Computed values

[RPBE on r2SCAN geometries] TiB2 (space group P6/mmm), Sn incorporated on the B sublattice (remark: not checked against measurements; may not be converged with the cell's size): solution energy (against bulk Sn and bulk B) = 8.73 eV
[optB86b-vdW on r2SCAN geometries] PtAl2 (space group Fm-3m), K incorporated on the Pt sublattice, chemical-potential range limited by precipitation of the pure elements or by vacancies forming spontaneously, without other compounds as competing phases (remark: not checked against measurements): solution energy (Pt-rich, K from bulk K) = 5.51 eV, solution energy (Al-rich, K from bulk K) = 2.85 eV